tetragonal FRb (I4₁/amd) / HSE06 hybrid DFT / calculated Eg: 7.6 eV; vs experiment: FRb (Fm-3m): band gap = 10.4 eV
trigonal MgO₆TeTi (P312) / r²SCAN+U / calculated Eg: 3.0 eV